trigonal ordered Na0.5Li1.5S (P-3m1) by DFT (r2SCAN) → net magnetization 0.00 μ_B/atom
hexagonal WCr2Se5 (P6_3) by r2SCAN+rVV10 (remark: the magnetic order is undecided) → net magnetization 0.75 μ_B/atom
AgCrF7 (C2/m) by r2SCAN+U+rVV10 (remark: the magnetic order is undecided) → net magnetization 0.11 μ_B/atom
trigonal MnBr2 (P-3) by r2SCANh → net magnetization 1.19 μ_B/atom
MgGe(BO3)2 (R-3) by DFT (r2SCAN) → net magnetization 0.00 μ_B/atom
orthorhombic Au2FeZr5 (Fmmm) by DFT (r2SCAN) → net magnetization 0.00 μ_B/atom
triclinic Sc4Ge4NO2F27 (P1) by r2SCAN+rVV10 → net magnetization 0.00 μ_B/atom
FeRh2Al3 (P4/mmm) by DFT (r2SCAN) → net magnetization 0.00 μ_B/atom
monoclinic NH4Mo2F13 (C2) by r2SCAN+rVV10 → net magnetization 0.00 μ_B/atom
ZnMn2SiS5 (I4/mmm) by r2SCAN+rVV10 → net magnetization 0.00 μ_B/atom
rhombohedral VSe (R-3m) by r2SCAN+rVV10 → net magnetization 0.00 μ_B/atom
monoclinic RuAu2Se3 (C2/m) by r2SCAN+rVV10 → net magnetization 0.00 μ_B/atom
orthorhombic BiBa2RbTe (Pnma) by r2SCAN+rVV10 → net magnetization 0.00 μ_B/atom
monoclinic SnCr2Te5 (P2_1/m) by r2SCAN+rVV10 (remark: the magnetic order is undecided) → net magnetization 0.24 μ_B/atom
orthorhombic Mg2Si3Te6S2 (Fmm2) by r2SCAN+rVV10 → net magnetization 0.00 μ_B/atom
MnSnO3 (R3c) by DFT (r2SCAN) → net magnetization 0.00 μ_B/atom
orthorhombic Mg3B2N4 (Pmm2) by DFT (r2SCAN) → net magnetization 0.00 μ_B/atom
monoclinic CuLa4P4O (C2/m) by r2SCAN+rVV10 → net magnetization 0.00 μ_B/atom
orthorhombic Pt3ZrSi (Cmcm) by DFT (r2SCAN) → net magnetization 0.00 μ_B/atom
trigonal Ta2HfN4H2 (P-3m1) by DFT (r2SCAN) → net magnetization 0.00 μ_B/atom
LaV2Cu2 (I4/mmm) by DFT (r2SCAN) → net magnetization 0.00 μ_B/atom
Zr2AlSb2 (P-4c2) by r2SCAN+rVV10 → net magnetization 0.22 μ_B/atom
Ta5WAs3 (Pnnm) by DFT (r2SCAN) → net magnetization 0.00 μ_B/atom
GdAlO2 (P-3) by DFT (r2SCAN) → net magnetization 0.00 μ_B/atom
monoclinic AlMgH5 (P2_1/c) by r2SCANh → net magnetization 0.00 μ_B/atom
cubic MoB (Fm-3m) by DFT (r2SCAN) → net magnetization 0.00 μ_B/atom
tetragonal Cu3VP2 (P4/nmm) by r2SCAN+rVV10 → net magnetization 0.00 μ_B/atom
Co3Ni3Cu (P2/m) by DFT (r2SCAN) (remark: the magnetic order is undecided) → net magnetization 1.11 μ_B/atom
triclinic WRuCu2O6 (P-1) by DFT (r2SCAN) → net magnetization 0.00 μ_B/atom
tetragonal MgGeAs2 (I-42d) by rev-vdW-DF2 → net magnetization 0.00 μ_B/atom
rhombohedral VSiO3 (R-3) by hybrid DFT (HSE06) → net magnetization 0.00 μ_B/atom
orthorhombic NaBa3YB3O9Cl (C222_1) by DFT (r2SCAN) → net magnetization 0.00 μ_B/atom